Simulation summary

Crystal	Symmetry	Case	Functional	E_f [eV]
Li2NiMnTi2O8	C2/m	neutral O vacancy, O-rich	r2SCAN+U	3.12
rubidium vanadium oxide (RbV4O8)	No. 87	neutral oxygen vacancy defect, in the oxygen-rich limit	r2SCAN	3.39
zirconium titanium carbide (ZrTi5C3)	No. 12	neutral zirconium vacancy defect, in the zirconium-rich limit	r2SCAN	4.62
Bi3InO6	R-3	neutral O vacancy, O-rich	r2SCAN	3.48